First-principles data

Calculations on H at an interstitial site in amorphous In-Ga-Zn oxide (In:Ga:Zn = 4:2:3 at. ratio) (structure 2, 168 atoms per cell, E_F = E_C, μ = ½E(H2)) with r2SCAN (remark: a learned potential made the glass; not checked against measurements; the trap may ionise in a larger cell) yield a defect formation energy at the lowest-energy site (q = -1, OH beside two trapped electrons) of 0.56 eV.